First-principles data

At the DFT-r2SCAN level, KAgH2 [I-42d] shows an electron density of states mass of 1.2 m_e, an effective density of conduction states at 300 K of 3.1e+19 per cm³, a distance to the next conduction band of 0.22 eV, a hole mass of 0.59 m_e, a hole density of states mass of 0.62 m_e and an effective density of valence states at 300 K of 1.2e+19 per cm³.

At the DFT-r2SCAN level, monoclinic Ba₃Ca₂Ge₂N₆ [C2/c] shows a bulk modulus of 74 GPa.

At the DFT-r2SCAN level, rhombohedral Zr₆CO [R32] (remark: metallic, and in good metals electrons carry most of the heat) shows a bulk over shear modulus of 2.17, a longitudinal sound speed of 5.71 km/s, a transverse sound speed of 3.05 km/s, a mean sound speed of 3.41 km/s, a Debye temperature of 383 K and a minimum lattice thermal conductivity of 0.94 W/(m K).

At the DFT-r2SCAN level, orthorhombic Hf₄GeC₂ [Cmcm] shows a nearest neighbours (Hf–C) of 2.26 Å and a nearest neighbours (Hf–Ge) of 2.66 Å.

At the DFT-r2SCAN level, tetragonal Sc₂MoGe₂ [P4/mbm] shows a magnetic moment of 0.00 μB/atom.

According to r²SCAN with spin–orbit coupling, Zr3VZn8 [R3m] has a magnetic anisotropy constant of -0.0041 MJ/m³, a magnetic anisotropy energy of -0.0049 meV per magnetic atom and a spin magnetisation of 0.07 T.

At the DFT-r2SCAN level, tetragonal FeNiAl₂ [P4/mmm] shows a shear modulus of 102 GPa, a Young's modulus of 245 GPa, a Poisson ratio of 0.21, a density of 5.88 g/cm³, a hydrostatic bulk modulus of 140 GPa and a universal anisotropy index of 0.68.

According to DFT-r2SCAN, rhombohedral Ca₂PdPt₃ [R-3m] has a unscreened plasma energy of free electrons of 4.65 eV, a least unscreened plasma energy over polarisations of 4.19 eV, a lowest plasmon of 9.28 eV, a plasmonic quality −ε1/ε2 at 633 nm of 0.52, a sunlight absorbed by an opaque piece of 38 % and a daylight through a 10 nm film of 31 %.